monoclinic La$_{4}$RuGa (C2/c)
functional: r2SCAN
number of 4s electrons per gallium atom in filled states: 1.2
occupied Ga 4s band center relative to the Fermi level: -5.77 eV
number of 4p electrons per gallium atom in filled states: 2.2
occupied Ga 4p band center relative to the Fermi level: -1.14 eV

La4Co3RuO12 (P-1)
functional: r²SCAN+U
number of 4d electrons per ruthenium atom in filled states: 5.6
barycentre of the filled part of the Ru 4d band referenced to the valence band edge E$_{v}$: -4.49 eV
number of 2p electrons per oxygen atom in filled states: 4.9
barycentre of the filled part of the O 2p band referenced to the valence band edge E$_{v}$: -2.96 eV

monoclinic RbLiNpBr$_{5}$ (C2/c)
functional: r²SCAN+U
number of 4p electrons per rubidium atom in filled states: 6.0
barycentre of the filled part of the Rb 4p band referenced to the valence band edge E$_{v}$: -10.31 eV
number of 6d electrons per neptunium atom in filled states: 1.7
number of 5f electrons per neptunium atom in filled states: 4.2
barycentre of the filled part of the Np 5f band referenced to the valence band edge E$_{v}$: -0.35 eV
number of 4p electrons per bromine atom in filled states: 5.5

orthorhombic Ba$_{3}$Pd$_{4}$As$_{4}$ (Pmmm)
functional: r2SCAN
number of 4p electrons per arsenic atom in filled states: 4.0
occupied As 4p band center relative to the Fermi level: -2.96 eV

MnHfSe4 (P2/m)
functional: r²SCAN+rVV10
number of 3d electrons per manganese atom in filled states: 5.3
occupied Mn 3d band center relative to the Fermi level: -3.79 eV
number of 5d electrons per hafnium atom in filled states: 2.7
number of 4p electrons per selenium atom in filled states: 4.5
occupied Se 4p band center relative to the Fermi level: -3.07 eV

Ca2Ag3InSn4 (P-4m2)
functional: r2SCAN
number of 5s electrons per tin atom in filled states: 1.5
occupied Sn 5s band center relative to the Fermi level: -7.53 eV
number of 5p electrons per tin atom in filled states: 3.3
occupied Sn 5p band center relative to the Fermi level: -2.85 eV

triclinic C$_{10}$H$_{17}$Cl$_{5}$ORuS$_{2}$ (P-1)
functional: r²SCAN+rVV10
number of 2p electrons per oxygen atom in filled states: 4.4
barycentre of the filled part of the O 2p band referenced to the valence band edge E$_{v}$: -6.41 eV
number of 3p electrons per sulfur atom in filled states: 3.7
barycentre of the filled part of the S 3p band referenced to the valence band edge E$_{v}$: -4.19 eV
number of 3p electrons per chlorine atom in filled states: 5.3
barycentre of the filled part of the Cl 3p band referenced to the valence band edge E$_{v}$: -2.94 eV

Ba2PO3N (Pnma)
functional: r2SCAN
number of 2p electrons per nitrogen atom in filled states: 4.6
barycentre of the filled part of the N 2p band referenced to the valence band edge E$_{v}$: -1.32 eV

orthorhombic Sc$_{2}$Fe$_{5}$SiB$_{2}$ (Pbam)
functional: r2SCAN
number of 2p electrons per boron atom in filled states: 2.8
occupied B 2p band center relative to the Fermi level: -3.68 eV

Cu14GaSi (Amm2)
functional: r2SCAN
number of 3p electrons per silicon atom in filled states: 3.3
occupied Si 3p band center relative to the Fermi level: -4.80 eV

rhombohedral yttrium monoxide (R-3m)
functional: r2SCAN
number of 4d electrons per yttrium atom in filled states: 1.5
occupied Y 4d band center relative to the Fermi level: -3.74 eV
number of 2p electrons per oxygen atom in filled states: 4.9
occupied O 2p band center relative to the Fermi level: -5.17 eV

tetragonal Mg$_{4}$AuGe (P4/mmm)
functional: r2SCAN
number of 5d electrons per gold atom in filled states: 9.8
occupied Au 5d band center relative to the Fermi level: -5.10 eV
number of 4s electrons per germanium atom in filled states: 1.8
occupied Ge 4s band center relative to the Fermi level: -8.43 eV
number of 4p electrons per germanium atom in filled states: 4.5
occupied Ge 4p band center relative to the Fermi level: -2.24 eV